{"formula": "Br4 Ge2 I1 Tl1", "sg": "I4/mcm", "xc": "r²SCAN+rVV10", "volume per atom [A^3/atom]": 32}